With DFT (r2SCAN), we obtain for tetragonal BaLaTe2 (barium lanthanum telluride) (P4/mmm, #123) an electronic DOS in a window of about ±0.4 eV centered on the Fermi energy of 0.568 states/eV per atom.
With BEEF-vdW, we obtain for Cd substituting for Ni (site 2 of 2) in MgNi2SbO6 (R3) (1 in 8) an electronic DOS in a window of about ±0.4 eV centered on the Fermi energy of 0.226 states/eV per atom, a spin polarization near the Fermi level of 77.90 %, a M_tot per cell of 10 μB and a largest on-site spin moment of 1.377 μB.
With optB88-vdW, we obtain for Hf4SiN3 (P63/mmc) (remark: doubtful: the k-mesh, or the interpolation on it, may be too coarse) an electronic DOS in a window of about ±0.4 eV centered on the Fermi energy of 0.368 states/eV per atom.
Calculations on Fe substituting for Rh in ScRhCu2 (P4/mmm) (1 in 8) with DFT (r2SCAN) yield an electronic DOS in a window of about ±0.4 eV centered on the Fermi energy of 0.223 states/eV per atom.
Calculations on hexagonal Ta-Nb-Cr compound Ta3NbCr3 (P-6m2, #187) with MS-B86bl yield an electronic DOS in a window of about ±0.4 eV centered on the Fermi energy of 0.858 states/eV per atom.
Calculations on MgLaPdSi2 (I-4m2) with HSE03 yield an electronic DOS in a window of about ±0.4 eV centered on the Fermi energy of 0.224 states/eV per atom.
With WC, we obtain for Ta replacing Ti in cubic Ti-Pt-Cu compound TiPtCu4 (F-43m, #216) (1/4 substitution) an electronic DOS in a window of about ±0.4 eV centered on the Fermi energy of 0.490 states/eV per atom.
Calculations on Sn replacing Al in L12 TiAl3 (1/24 substitution) with MS-PBEl yield an electronic DOS in a window of about ±0.4 eV centered on the Fermi energy of 0.545 states/eV per atom.
With hybrid DFT (HSE06), we obtain for the neutral O vacancy (site 2 of 2) in tetragonal Rh2MoO6 (rhodium molybdenum oxide) (P42/mnm, #136) (36-site supercell) an electronic DOS in a window of about ±0.4 eV centered on the Fermi energy of 0.041 states/eV per atom.
Calculations on TaNb3S8 (Immm) with DFT (r2SCAN) yield an electronic DOS in a window of about ±0.4 eV centered on the Fermi energy of 0.526 states/eV per atom.
Calculations on Ir replacing Pt in tetragonal Co-Pt-Cu compound CoPtCu2 (P4mm, #99) (1/8 substitution) with DFT-PBEsol yield an electronic DOS in a window of about ±0.4 eV centered on the Fermi energy of 0.812 states/eV per atom, a spin polarization near the Fermi level of -39.75 %, a M_tot per cell of 15.22 μB and a largest on-site spin moment of 1.698 μB.
With DFT (r2SCAN), we obtain for Mo replacing Pt in cubic Pt-Cu compound PtCu3 (Pm-3m, #221) (1/8 substitution) an electronic DOS in a window of about ±0.4 eV centered on the Fermi energy of 0.500 states/eV per atom.
Calculations on orthorhombic Nb4W2SiGe3 (Amm2, #38) with vdW-DF3-opt1 yield an electronic DOS in a window of about ±0.4 eV centered on the Fermi energy of 0.613 states/eV per atom and an energy of mixing ΔE_mix (reference states: Nb2WSi2 and Nb2WGe2, both in space group P4/mbm) of 0.233 meV/atom.
Calculations on the neutral Ge vacancy (site 1 of 2) in tetragonal La8Ge5As (I-4, #82) (28-site supercell) with r²SCAN+SOC yield an electronic DOS in a window of about ±0.4 eV centered on the Fermi energy of 0.791 states/eV per atom.
With DFT-PBEsol, we obtain for tetragonal HfZr2TiN4 (hafnium zirconium titanium nitride) (P4mm, #99) an electronic DOS in a window of about ±0.4 eV centered on the Fermi energy of 0.364 states/eV per atom.
With DFT-PBEsol, we obtain for neutral H in an interstitial position in rhombohedral Zr5C3N2 (R-3m, #166) (40-site supercell) an electronic DOS in a window of about ±0.4 eV centered on the Fermi energy of 0.239 states/eV per atom.
With HSE12, we obtain for the neutral Au vacancy in cubic Pt-Pd-Au-Bi compound PtPdAuBi (F-43m, #216) (32-site supercell) an electronic DOS in a window of about ±0.4 eV centered on the Fermi energy of 0.252 states/eV per atom.
Calculations on Ba substituting for Sr in Sr2Au3Zn4Sn (P-4m2) (25% Ba) with DFT (LDA) yield an electronic DOS in a window of about ±0.4 eV centered on the Fermi energy of 0.467 states/eV per atom.
With hybrid DFT (HSE06), we obtain for Sb replacing Ta in hexagonal Ta2NbN3 (tantalum niobium nitride) (P63/mmc, #194) (1/16 substitution) an electronic DOS in a window of about ±0.4 eV centered on the Fermi energy of 0.203 states/eV per atom.
Calculations on hexagonal Y-Cu-Ga compound YCu3Ga2 (P63/mmc, #194) with DFT-PBEsol yield an electronic DOS in a window of about ±0.4 eV centered on the Fermi energy of 0.436 states/eV per atom, a GH of 41.21 GPa, an aggregate Young's modulus Y (VRH) of 109.6 GPa, a stiffness matrix element C11 of 184.4 GPa, a stiffness matrix element C12 of 110.8 GPa and a stiffness matrix element C13 of 60.87 GPa.
With vdW-DF-C09, we obtain for Ge replacing Ga (9-fold site) in monoclinic Sr-Ga-Al compound Sr2Ga2Al (C2/m, #12) (1/12 substitution) an electronic DOS in a window of about ±0.4 eV centered on the Fermi energy of 0.480 states/eV per atom.
With DFT (r2SCAN), we obtain for Si replacing Al in C38-type MnAlGe (1/8 substitution) an electronic DOS in a window of about ±0.4 eV centered on the Fermi energy of 0.371 states/eV per atom, a spin polarization near the Fermi level of 28.39 %, a M_tot per cell of 19.9 μB and a largest on-site spin moment of 2.745 μB.
Calculations on a neutral Ni-on-Ge antisite (next to 3 Co and 7 Ni) in CoNiGe (Pmc21) (24-atom cell) with DFT-PBEsol yield an electronic DOS in a window of about ±0.4 eV centered on the Fermi energy of 1.009 states/eV per atom, a spin polarization near the Fermi level of -21.12 %, a M_tot per cell of 4.727 μB and a largest on-site spin moment of 0.787 μB.
With BEEF-vdW, we obtain for Ir substituting for Rh in CaYRh4Ge4 (Cmmm) (1 in 12) an electronic DOS in a window of about ±0.4 eV centered on the Fermi energy of 0.471 states/eV per atom.